clean (100) surface of tungsten, one impact of a neutral 8 eV He atom, normal incidence, impact parameters 0.70 Å to top-layer W and 1.64 Å to W at depth 1.5 Å, slab at 0 K, depth measured from the topmost host atom, positive inward by r2SCAN molecular dynamics (remark: one trajectory, not a mean) -> distance from the projectile to its nearest atom (at 0.7 fs) 3.49 Å, distance from the projectile to its nearest atom (at 4 fs) 2.86 Å, distance from the projectile to its nearest atom (at 7.3 fs) 2.23 Å, distance from the projectile to its nearest atom (at 10.7 fs) 1.63 Å, distance from the projectile to its nearest atom (at 13.8 fs) 1.29 Å, distance from the projectile to its nearest atom (at 15.9 fs) 1.40 Å
Si(100)-(2×1), with one Br on each dimer atom, one impact of a neutral 25 eV Ar atom, incident along the normal, on a line that passes 0.53 Å from Si 2.5 Å below the top and 1.39 Å from Si 3.8 Å below the top, slab at 0 K, depths below the host's highest atom, negative above it by r2SCAN molecular dynamics (remark: one trajectory, not a mean) -> distance from the projectile to its nearest atom (at 37.9 fs) 2.71 Å, distance from the projectile to its nearest atom (at 44.1 fs) 2.75 Å, distance from the projectile to its nearest atom (at 64.2 fs) 1.64 Å, distance from the projectile to its nearest atom (at 86.2 fs) 2.73 Å, distance from the projectile to its nearest atom (at 239.2 fs) 2.77 Å, distance from the projectile to its nearest atom (at 356.8 fs) 2.76 Å